Computed values

Task: estimate the G₀W₀@r2SCAN result for K3TaO4 (Pmn21).
Answer: least direct gap by G0W0 from r2SCAN 6.33 eV and excess of the least direct gap over the band gap by G0W0 from r2SCAN 0.03 eV